Q: What does DFT-r2SCAN give for the Au_Ni defect (site 2 of 3) in tetragonal CoNi3Cu2Al6 [P4mm, tetragonal] (with 8.33% gold)?
A: The lattice parameter a is 2.896 angstrom, the c is 17.54 angstrom, the avg. dopant–NN distance (8 neighbors) is 2.601 angstrom and the per-atom volume change ΔV/V0 is 1.574 %.

Q: What does DFT (LDA) give for the monoclinic Ta2PtPd4(100) surface [C2/m, monoclinic] (13.3 Å thin film) (remark: doubtful: it includes the strain energy of another functional's geometry)?
A: The surface energy per unit area is 2.69 J/m^2.

Q: What does r2SCAN+rVV10 give for monoclinic RuNi4Al5 [C2/m, monoclinic]?
A: The N(E) within ~0.2 eV of EF is 0.467 states/eV per atom.

Q: What does DFT-r2SCAN give for tetragonal Ni3PdSi4 [I4mm, tetragonal]?
A: The cell volume per atom is 12.1 Å^3/atom.